With PBEsol, we obtain for Fe1 Ru8 Sc6 Sn3 [P-31m, no. 162] (well-separated dopants) a DOS within ~0.4 eV of E_F of 0.763 states/eV per atom, a spin polarization near E_F of -21.65 %, a total spin magnetic moment of the cell of 4.337 μB and a largest single-site spin moment (m_max) of 1.978 μB.

Calculations on the (10-10) facet of Ni1 Pd2 Sb6 [P-31m, no. 162] (film thickness 17.2 Å) with PBEsol yield a DOS within ~0.2 eV of E_F of 0.534 states/eV per atom.

With PBEsol, we obtain for Al5 As1 Bi3 In1 P2 [P1, no. 1] a cell volume per atom of 26.9 Å3/atom.

With vdW-DF2, we obtain for Ga2 O4 S1 Sb2 Se1 [I4mm, no. 107] (remark: doubtful: it includes the strain energy of another functional's geometry) a mixing enthalpy with respect to P4mm SbGaO2S and P4mm SbGaO2Se of 3.846 meV atom⁻¹.

Calculations on Ca4 Ir4 La1 Y3 Zn4 [C2, no. 5] with r2SCAN+SOC (remark: doubtful: it includes the strain energy of another functional's geometry) yield a heat of formation of -0.52 eV/atom.

Calculations on Cd4 Hg1 Se5 Te1 Zn1 [Cm, no. 8] with HSE06 yield a mixing enthalpy with respect to Cm Cd4Zn2Se5Te and Cm Cd4Hg2Se5Te of 4.067 meV atom⁻¹.

With MACE-MPA-0 (machine-learned potential), we obtain for Co1 Cu1 In1 Sc1 [F-43m, no. 216] a heat of formation of -0.23 eV/atom.

With r²SCAN, we obtain for the (10-10) surface of FeB2 [P63/mmc] (9.6 Å film) (remark: doubtful) a surface energy per unit area of 2.14 J/m2.

Calculations on the (001) facet of Cu1 Hf2 Si4 [Cmcm, no. 63] (film thickness 7.3 Å) with PET-OMAD-S (machine-learned potential) yield a surface energy per unit area of 1.91 J/m2.

With PBEsol, we obtain for Pd_Al in rhombohedral BiAlO3 (1 out of 8) a theoretical E_gap (HOMO-LUMO) of 0.602 eV.

Calculations on CuInAl4O8 [F-43m] with HSE06 (remark: doubtful) yield a theoretical widest DOS gap near the Fermi level E_F of 1.630 eV.

Calculations on Ag2WSe4 [I-42m] with r2SCAN+rVV10 yield a cell length a of 5.991 Å, a c lattice constant of 10.38 Å, a ρ of 6.379 g/cc, a mean nearest-neighbour distance of 2.439 Å and an average layer spacing d_avg of 5.188 Å.

Calculations on the (100) facet of Au1 Ni1 Sn3 [P2_1/c, no. 14] (film thickness 13.1 Å) with r²SCAN yield a surface energy per unit area of 0.40 J/m2.

Calculations on Bi_Te (site 1 of 2) in In1 Sc1 Te2 [R3m, no. 160] (1 out of 14) with HSE06 yield a substitutional energy of 1.74 eV.

Calculations on the (110) facet of full-Heusler Ni2MnSn (film thickness 6.3 Å) with PBEsol yield a mean nearest-neighbour distance of 2.514 Å, a vertical distance between the film's topmost and bottommost nuclei of 4.631 Å and a min. internuclear distance of 2.453 Å.

Calculations on the (110) facet of Hf1 Mg1 Pt1 Zn1 [F-43m, no. 216] (film thickness 4.5 Å) with r²SCAN yield a DOS within ~0.2 eV of E_F of 0.675 states/eV per atom.